DFT results

formula & symmetry & method & remark & energy relative to the composition-weighted average of BaO and SrO in their Fm-3m forms [meV atom⁻¹] \\
\hline
BaSrO2 & P4/mmm, #123 & r²SCAN & doubtful: the cell and its end members may not have kept one structure & 52.13 \\